Computed values

formula & system & theory & remark & result \\
\hline
1T-HfS$_2$ & Ge substituting for S & r2SCAN+rVV10 & - & shortest Ge–S bond length, q = +4 2.41 Å; distance of the Ge atom from the lattice site, charge +4 1.60 Å; shortest Ge–Hf bond length, q = 0 2.77 Å; distance of the Ge atom from the lattice site, charge 0 0.35 Å; shortest Ge–Hf bond length, q = -1 2.65 Å; distance of the Ge atom from the lattice site, charge -1 0.37 Å \\
2H-MoS$_2$ & Ge substituting for Mo & HSE06 hybrid DFT & - & shortest Ge–S bond length, q = -1 2.38 Å; distance of the Ge atom from the lattice site, charge -1 0.05 Å; shortest Ge–S bond length, q = -2 2.38 Å; distance of the Ge atom from the lattice site, charge -2 0.03 Å \\
Ge on W's site in free-standing monolayer 2H-WS2 & - & HSE06 hybrid DFT & such sites, shapes and spins missed their lab check & nearest-neighbor Ge–S distance in charge state +1 2.42 Å; Bader partial charge on the Ge atom, cell charge +1 1.38 e; nearest-neighbor Ge–S distance in charge state 0 2.38 Å; Bader partial charge on the Ge atom, cell charge 0 1.37 e; net spin magnetic moment (q = -1) 1 Bohr magnetons; nearest-neighbor Ge–S distance in charge state -1 2.36 Å \\